With r2SCAN+rVV10, we obtain for Er₆Ga₂Al (space group No. 62) a modulus of rigidity (G) of 32 GPa and a Young's modulus of elasticity of 82 GPa.
With r2SCAN+rVV10, we obtain for Sr₄BiNTe (space group No. 107) a modulus of rigidity (G) of 25 GPa and a Young's modulus of elasticity of 62 GPa.
With r2SCAN, we obtain for Sc3VO (space group P4/mmm) a modulus of rigidity (G) of 58 GPa and a Young's modulus of elasticity of 145 GPa.
With r2SCAN+rVV10, we obtain for AgCuHgSnS₄ (space group No. 82) a modulus of rigidity (G) of 18 GPa and a Young's modulus of elasticity of 48 GPa.